With r2SCAN with HSE06 band edges, we obtain for substitutional Cd on the Ag site in AgMoO2(PO4) in #14 (on the 4e position, fractional coordinates 0.37, 0.7, 0.86) (remark: further charges may be stable) a unpaired electrons (charge +1) of 0.00 and a unpaired electrons (charge 0) of 1.

With HSE, we obtain for interstitial Cd in rock-salt CdS in Fm-3m (remark: further charges may be stable) a transition level above valence band (+2/+1) of 1.22 eV, a transition level below conduction band (+2/+1) of 0.01 eV, a transition level above valence band (+1/0) of 1.24 eV and a transition level below conduction band (+1/0) of 0.00 eV.

With r²SCAN, we obtain for the (100) surface of perovskite SrTaO2N in I4/mcm (ending in O over SrTaN) a surface energy of 1.27 J/m2.

Calculations on an O monovacancy in Mg2(SeO3)F2 in #62 (Wyckoff 4c, x = 0.16, y = 0.25, z = 0.1) with r2SCAN with HSE06 band edges (remark: further charges may be stable) yield a zero phonon line (electron capture at charge +1) of 4.20 eV, a relaxation energy (electron capture at charge +1) of 1.36 eV, a mean phonon energy (electron capture at charge +1) of 63 meV, a lower bound on the Huang Rhys factor (electron capture at charge +1) of 21.7, a classical barrier to nonradiative capture (electron capture at charge +1) of 1.48 eV and an emission peak if radiative (electron capture at charge +1) of 2.84 eV.

Calculations on the (001) surface of DyNi2Ge2 in I4/mmm (ending in Dy over Ge and, on the other side, ending in Ge over 2 Ni) with r²SCAN yield a mean surface energy of 1.52 J/m² and a mean tensile surface stress averaged over directions of 0.2 N/m.

Calculations on the (100) facet of CeAu4Cd2 in #139 (terminated by half a plane of CeCd2 over 2 Au) with r²SCAN yield a tensile surface stress averaged over directions of 0.5 N/m.

With r²SCAN, we obtain for the (001) facet of Ga2VO4 in #74 (terminated by Ga over 2 O and, on the other side, terminated by Ga2O4 over Ga) a mean surface energy of 1.01 J/m² and a mean tensile surface stress averaged over directions of 1.6 N/m.

With r²SCAN, we obtain for the (100) surface of Ti6Mn5Pt in Immm (ending in Ti6Mn5Pt over Ti6Mn5Pt) an outer atoms move out from slab middle (Pt) of -0.07 Å, an outer atoms move out from slab middle (Mn) of -0.05 Å and an outer atoms move out from slab middle (Ti) of 0.22 Å.

With r2SCAN+rVV10, we obtain for the (210) facet of Cd4BeSe5 in #82 (terminated by Se over Cd4BeSe3, from the bulk band edges) an electron affinity of 4.56 eV.

Calculations on the (001) facet of SrAu2F12 in #115 (terminated by F over AuF4) with r2SCAN+rVV10 yield a tensile surface stress averaged over directions of 0.1 N/m.

With r²SCAN, we obtain for a neutral Cu vacancy in TiCu4 in Pnma (site 4c at 0.17 0.25 0.7, Cu-rich) a defect formation energy of 1.18 eV.

Calculations on the (111) facet of BaC2 in #15 (terminated by C over Ba, from the bulk band edges) with HSE yield an electron affinity of 2.23 eV.

With r²SCAN, we obtain for substitutional Ta on the Zr site paired with substitutional C on the O site in monoclinic ZrO2 in #14 a binding energy (positive if they attract) (C_O(-2) + Ta_Zr(+1) → C_O–Ta_Zr(-1)) of 1.04 eV.

Calculations on the (001) facet of cooperite (PtS) (terminated by half a plane of Pt over S) with r²SCAN yield a calculated gap at face of 0.00 eV.

With r²SCAN, we obtain for the (100) facet of Y4GeS3 in #139 (terminated by Y4GeS3 over Y4GeS3) a tensile surface stress averaged over directions of 1.4 N/m.

With r2SCAN+rVV10, we obtain for the (001) facet of SrBiS2F in #129 (terminated by S over Bi) a tensile surface stress averaged over directions of 0.1 N/m.

With r2SCAN+rVV10 with HSE06 band edges, we obtain for interstitial Al in InAlAs2 in R3m (remark: further charges may be stable) a zero phonon line (hole capture at charge +2) of 0.74 eV, a relaxation energy (hole capture at charge +2) of 0.15 eV, a mean phonon energy (hole capture at charge +2) of 28 meV, a lower bound on the Huang Rhys factor (hole capture at charge +2) of 5.3, a classical barrier to nonradiative capture (hole capture at charge +2) of 0.59 eV and an emission peak if radiative (hole capture at charge +2) of 0.59 eV.

Calculations on the (20-21) facet of cinnabar-type HgO (terminated by O over half a plane of Hg and Hg) with r2SCAN+rVV10 yield a mean surface energy of 0.65 J/m², a filled surface states above valence top of 0.11 eV and a mean tensile surface stress averaged over directions of 0.0 N/m.

Calculations on Ba3Si2As4 in #15 with r2SCAN+rVV10 with HSE06 band edges yield a n type limit below conduction band of -0.46 eV.

With r²SCAN, we obtain for diffusion of O-site S via O vacancies in ZnO (q=+2) a migration barrier (within the (0 0 1) plane) of 1.52 eV, a top of the highest hop in which the guest moves of 0.82 eV and a upper bound on the migration barrier (in all three dimensions) of 1.59 eV.

Calculations on substitutional Zr on the Hf site paired with substitutional Ta on the Hf site in HfO2 in #29 with HSE (remark: some electrons of Ta_Hf–Zr_Hf(-5) may be the host's own; Ta_Hf–Zr_Hf(-5) may not be converged) yield a net spin moment (charge -5) of 0 μB.

Calculations on a Ti antisite on the Cu site in Rb2Cu2TiS4 in #132 with r2SCAN with HSE06 band edges yield a zero phonon line (hole capture at charge 0) of 1.61 eV, a relaxation energy (hole capture at charge 0) of 0.26 eV, a mean phonon energy (hole capture at charge 0) of 33 meV, a lower bound on the Huang Rhys factor (hole capture at charge 0) of 7.7, a classical barrier to nonradiative capture (hole capture at charge 0) of 1.78 eV and an emission peak if radiative (hole capture at charge 0) of 1.35 eV.

With r2SCAN with HSE06 band edges, we obtain for a vanadium monovacancy in brannerite-type MgV2O6 in #12 a unpaired electrons (charge -3) of 0.00 and a unpaired electrons (charge -4) of 1.

With HSE, we obtain for Hf vacancy in CeHf3O8 in P1 (site 1a at 0.48 0.51 0.95) a transition level above valence band (+1/0) of 1.42 eV, a transition level below conduction band (+1/0) of 2.24 eV, a transition level above valence band (0/-1) of 1.70 eV, a transition level below conduction band (0/-1) of 1.96 eV, a transition level above valence band (-1/-4) of 1.77 eV and a transition level below conduction band (-1/-4) of 1.89 eV.